Calculated properties

Crystal & Space group & Case & Theory & Remark & Phonon frequency (below which 50% of the heat is carried) [THz] & Phonon mean free path (below which 50% of the heat is carried) [nm] \\
\hline
diamond-cubic Ge & Fd-3m & Te on Ge's site, charge +1, 1 unpaired electron, no free-carrier scattering, 1e20 defects/cm³, 300 K, relaxation-time approximation & r2SCAN + T-matrix and Boltzmann transport & this method missed its lab check on dopants that give free carriers; leaves out scattering by the defect's spin or reorientation; sensitive to a small gap between the defect's levels & 1.1 & 680 \\
Si & - & K$_\text{Si}$, uncharged, unpaired electrons: 1, K shifted off its ideal site, 1E20 defects per cm³, temperature 300 K, relaxation-time approx. & PBEsol (partly with r2SCAN force constants) + T-matrix and Boltzmann transport & the same calculation in r2SCAN missed its lab check; leaves out scattering by the defect's spin or reorientation; from a small supercell, whose images affect the defect strongly; rough, as an atom is too loosely held to be harmonic; rough, as it relaxed to another structure than r2SCAN's; that move may be an artifact of one k-point; sensitive to a small gap between the defect's levels & 1.0 & 1200 \\